{"formula": "Ni2Al3", "sg": "P-3m1", "case": "Br trapped at a vacancy of Ni", "xc": "PBEsol on rescaled r²SCAN geometries", "remark": "not checked against measurements; the lowest interstitial has a host atom off its site, which may take a high barrier to reach", "base-10 logarithm of the number of vacancies per host atom needed to bind half of the bromine atoms at 100 °C": -17.9, "base-10 logarithm of the number of vacancies per host atom needed to bind half of the bromine atoms at 400 °C": -9.8, "base-10 logarithm of the number of vacancies per host atom needed to bind half of the bromine atoms at 800 °C": -6.0}